Cu (Fm-3m), cleavage through a sheet of interstitial H in the (110) plane, 2.77 H per nm² or 1 per 4 primitive cells of the plane, neutral cell, cut between atomic planes 1.26 Å apart by PBEsol on rescaled r²SCAN geometries (remark: not checked against measurements) → Griffith work of fracture after relaxation (both fracture surfaces together) 3.61 J m-2
cubic PtAl2 (Fm-3m), mode I cleavage on (100), fluorite-type structure, cut between atomic planes 1.47 Å apart, with Pt outermost on one side and Al on the other by PBEsol on rescaled r²SCAN geometries (remark: not checked against measurements) → relaxed W_sep (1×1 cell, total for the two surfaces) 3.82 J m-2, rigid W_sep (both faces together, unrelaxed) 3.99 J m-2, ideal cleavage strength (rigid separation, estimated at the opening where the r2SCAN stress peaks) 22.9 GPa
cubic Mo (Im-3m), mode I cleavage on (110), cut between atomic planes 2.23 Å apart by DFT-r2SCAN (remark: not checked against measurements) → relaxed W_sep (1×1 cell, total for the two surfaces) 6.02 J m-2, rigid W_sep (both faces together, unrelaxed) 6.20 J m-2, maximum traction under rigid separation 39.3 GPa, opening displacement at peak traction 0.6 Å, unrelaxed work of separation per bond broken 0.68 eV
C54 TiSi2(001) / about 10 Å of melt-quenched TiN / C54 TiSi2(001) junction, the lowest in energy of 3 small samples, listed from the bottom up, close-packed rows parallel, with a the shortest axis and c the longest by RPBE (remark: the same calculation in r2SCAN missed its lab check; a learned potential made the glass; the parted faces rebuild) → relaxed work of separation at the weakest unrelaxed cut 1.57 J m-2
cubic Al (Fm-3m), brittle cleavage along a (111) sheet of Sc solutes occupying Al lattice sites, 3.63 Sc per nm² or 1 per 4 primitive cells of the plane, neutral cell, cut between atomic planes 2.30 Å apart by RPBE on rescaled r²SCAN geometries (remark: not checked against measurements) → Griffith work of fracture after relaxation (both fracture surfaces together) 1.574 J m-2
Ga2O3 (C2/m), cleavage on the (-201) plane, β-gallia-type structure, axes b < c < a, β = 104°, a corrugated cut whose sides interlock by 0.03 Å, with Ga outermost on both sides by r²SCAN+rVV10 on r²SCAN geometries (remark: not checked against measurements) → relaxed W_sep (1×1 cell, total for the two surfaces) 2.28 J m-2
cubic NiAl (Pm-3m), mode I cleavage on (211), cut between atomic planes 1.17 Å apart, with Ni and Al outermost on both sides by PBEsol on rescaled r²SCAN geometries (remark: not checked against measurements) → relaxed W_sep (1×1 cell, total for the two surfaces) 4.40 J m-2, rigid W_sep (both faces together, unrelaxed) 4.68 J m-2, ideal cleavage strength (rigid separation, estimated at the opening where the r2SCAN stress peaks) 27.6 GPa
tetragonal MoSi2 (I4/mmm), mode I cleavage on (111), C11b structure, cut between atomic planes 0.37 Å apart, with Si outermost on both sides by DFT-r2SCAN (remark: not checked against measurements) → relaxed W_sep (1×1 cell, total for the two surfaces) 4.95 J m-2, rigid W_sep (both faces together, unrelaxed) 5.31 J m-2, maximum traction under rigid separation 38.3 GPa, opening displacement at peak traction 0.6 Å, unrelaxed work of separation per bond broken 0.76 eV
cubic SiC (F-43m), mode I cleavage on (110), cut between atomic planes 1.54 Å apart, with Si and C outermost on both sides by PBEsol on rescaled r²SCAN geometries (remark: not checked against measurements) → relaxed W_sep (1×1 cell, total for the two surfaces) 6.28 J m-2, rigid W_sep (both faces together, unrelaxed) 7.81 J m-2, ideal cleavage strength (rigid separation, estimated at the opening where the r2SCAN stress peaks) 55.8 GPa
CaF2 (Fm-3m), cleavage on the (110) plane, fluorite-type structure, with a stepped cut in a cell of 3.84 × 10.87 Å by r²SCAN+rVV10 on r²SCAN geometries (remark: not checked against measurements) → relaxed W_sep (two-surface total, lowest-energy r2SCAN geometry found) 1.576 J m-2
monoclinic HfO2 (P21/c), mode I cleavage on (010), baddeleyite structure, axes a < b < c, β = 100°, cut between atomic planes 0.08 Å apart, with O outermost on both sides by PBEsol on rescaled r²SCAN geometries (remark: not checked against measurements; may depend on the slab's thickness; the slab may have begun to change phase, so it may depend on the thickness) → relaxed W_sep (1×1 cell, total for the two surfaces) 3.11 J m-2
cubic ZrC (Fm-3m), mode I cleavage on (111), cut between atomic planes 1.36 Å apart, with Zr outermost on one side and C on the other by DFT-r2SCAN (remark: not checked against measurements; may depend on the slab's thickness; r2SCAN probably overstates the clean faces' magnetism) → relaxed W_sep (1×1 cell, total for the two surfaces) 8.72 J m-2